Calculated properties

Formula	System	Method	Remark	⁶⁷Zn NQCC (C_Q) [MHz]
amorphous In-Zn oxide (In:Zn = 1:5)	Zn atom (bonded to 4 O; 3.38 Å from the defect) at an O vacancy with one H 2.6 Å away (charge +1; as H on metal; the missing O was bonded to 1 In and 3 Zn; the metals nearest to the vacant site are Zn at 2.4 Å, Zn at 2.6 Å, Zn at 2.7 Å, In at 2.9 Å and Zn at 3.1 Å)	HSE06 on r2SCAN geometries	such values missed their lab check; a learned potential made the glass; includes a lasting rearrangement of the glass	-22.2
amorphous Ga-Zn-O with Ga:Zn = 1:2	Zn atom (bonded to 4 O; 2.98 Å from the defect) at interstitial H (charge -1; as H on metal; nearest metals Ga at 1.6 Å, Ga at 2.4 Å, Zn at 3.0 Å, Zn at 3.2 Å and Zn at 3.3 Å)	LAK on r2SCAN geometries	such values missed their lab check; a learned potential made the glass; usually not the lowest form at this charge; includes a lasting rearrangement of the glass	16.0